Crystal  System  Functional  Remark  Result
Mo-decorated (10-12)[1-210] symmetric tilt grain boundary in hcp Ru  solute in place of Ru, solute density per area 5.84 nm⁻²  PBEsol + Landauer transport  the same calculation in r2SCAN missed its lab check on pure metals' clean boundaries; may not be converged  specific resistance added to the clean boundary's -0.008 fΩ m²; specific resistance 0.536 fΩ m²; mean electron reflection probability 48.1 %; Landauer conductance per area 0.8979 ×10¹⁵ S/m²
Ni segregated at the fcc Cu Σ5 (310)[001] symmetric tilt GB  solute in place of Cu, solute density per area 4.95 nm⁻²  PBEsol + Landauer transport  the same calculation in r2SCAN missed its lab check on pure metals' clean boundaries; the solute hardly binds there; the solute's site lies off the boundary plane  specific resistance added to the clean boundary's 0.093 fΩ m²; specific resistance 0.245 fΩ m²; mean electron reflection probability 22.0 %; Landauer conductance per area 0.8957 ×10¹⁵ S/m²
interstitial C at the Σ7 (321)[-111] symmetric tilt grain boundary in CsCl-type RuAl  areal solute density 1.0 atoms/nm²  r2SCAN + Landauer transport  this method missed its lab check on pure metals' clean boundaries; may not be converged  specific resistance added to the clean boundary's -0.1 fΩ m²; specific resistance 1.02 fΩ m²; mean electron reflection probability 58.3 %; Landauer conductance per area 0.5700 ×10¹⁵ S/m²
Mn on Ti sites of the (011) twin boundary in the C54 polymorph of TiSi2  3.53 solutes/nm², a < b < c setting  r2SCAN + Landauer transport  this method missed its lab check on pure metals' clean boundaries; the solute hardly binds there; the solute's site lies off the boundary plane; what a magnetic solute adds depends strongly on the functional; the functionals differ on the solute's moment; may not be converged  specific resistance added to the clean boundary's 0.865 fΩ m²; specific resistance 1.69 fΩ m²; mean electron reflection probability 50.8 %; Landauer conductance per area 0.3006 ×10¹⁵ S/m²
substitutional S on the Al site at the Σ5(310)[001] symmetric tilt grain boundary of CsCl-type NiAl  areal solute density 1.29 atoms/nm²  PBEsol + Landauer transport  the same calculation in r2SCAN missed its lab check on pure metals' clean boundaries; may not be converged  specific resistance added to the clean boundary's 0.237 fΩ m²; specific resistance 0.793 fΩ m²; mean electron reflection probability 44.4 %; Landauer conductance per area 0.5596 ×10¹⁵ S/m²
copper at the Σ3 (111) coherent twin boundary with a [1-10] tilt axis in fcc rhodium  solute in place of Rh, solute density per area 3.2 nm⁻²  PBEsol + Landauer transport  the same calculation in r2SCAN missed its lab check on pure metals' clean boundaries; may not be converged  specific resistance added to the clean boundary's 0.136 fΩ m²; specific resistance 0.214 fΩ m²; mean electron reflection probability 32.1 %; Landauer conductance per area 1.498 ×10¹⁵ S/m²
C-doped bcc Mo Σ75 (3 -4 0)/(2 -11 10) 52.2° asymmetric GB  lowest configuration found in the search, areal density 2.69 solute atoms/nm²  PBEsol + Landauer transport  the same calculation in r2SCAN missed its lab check on pure metals' clean boundaries  specific resistance added to the clean boundary's 0.064 fΩ m²; specific resistance 0.971 fΩ m²; mean electron reflection probability (incident from the (3 -4 0) grain) 54.5 %; mean electron reflection probability (incident from the (2 -11 10) grain) 53.8 %; Landauer conductance per area 0.5577 ×10¹⁵ S/m²
Mg substituting for Sc at the Σ5 (210)[001] symmetric tilt grain boundary in L12 Al3Sc  0.89 solute atoms per nm²  PBEsol + Landauer transport  the same calculation in r2SCAN missed its lab check on pure metals' clean boundaries; may not be converged  specific resistance added to the clean boundary's 0.22 fΩ m²; specific resistance 1.70 fΩ m²; mean electron reflection probability 49.7 %; Landauer conductance per area 0.2914 ×10¹⁵ S/m²
C at the Σ11 (113)[1-10] STGB in fcc Ir  interstitial solute, N/A = 8.16 nm⁻²  PBEsol with spin–orbit coupling + Landauer transport  the same calculation in r2SCAN missed its lab check on pure metals' clean boundaries  specific resistance added to the clean boundary's 0.363 fΩ m²; specific resistance 0.694 fΩ m²; mean electron reflection probability 57.4 %; Landauer conductance per area 0.8269 ×10¹⁵ S/m²
Co-decorated Σ9 (114)[1-10] symmetric tilt grain boundary in bcc W  solute in place of W, solute density per area 2.35 nm⁻²  PBEsol + Landauer transport  the same calculation in r2SCAN missed its lab check on pure metals' clean boundaries; the functionals differ widely on the added resistance; what a magnetic solute adds depends strongly on the functional; the functionals differ on the solute's moment; may not be converged; its magnetic state is unsure  specific resistance added to the clean boundary's 0.1 fΩ m²; specific resistance 1.32 fΩ m²; mean electron reflection probability 55.7 %; Landauer conductance per area 0.4216 ×10¹⁵ S/m²
interstitial O at the asymmetric 61.9° grain boundary (1 -5 5)/(-7 -1 1) (Σ17) in fluorite CoSi2  site ranked 11 of 77 from the most stable by a learned potential, 0.99 solute atoms per nm²  r2SCAN + Landauer transport  this method missed its lab check on pure metals' clean boundaries; may depend on the cell's size; may not be converged  specific resistance added to the clean boundary's -0.020 fΩ m²; specific resistance 2.95 fΩ m²; mean electron reflection probability (incident from the (1 -5 5) grain) 70.3 %; mean electron reflection probability (incident from the (-7 -1 1) grain) 69.9 %; Landauer conductance per area 0.2380 ×10¹⁵ S/m²
Si on the Ni site at the (111) twin boundary in MnP-type NiSi  areal solute density 0.88 atoms/nm²  r2SCAN + Landauer transport  this method missed its lab check on pure metals' clean boundaries; may not be converged  specific resistance added to the clean boundary's -0.040 fΩ m²; specific resistance 1.52 fΩ m²; mean electron reflection probability 48.2 %; Landauer conductance per area 0.3173 ×10¹⁵ S/m²